Simulation summary

formula & theory & remark & activation barrier from the separately adsorbed reactants [eV] \\
\hline
the reaction NH3* + F* → NH2* + HF* on Ru(0001) & optB88-vdW//rev-vdW-DF2 & the same calculation in rev-vdW-DF2 missed its lab check; a lower minimum lies just before the saddle & 0.85 \\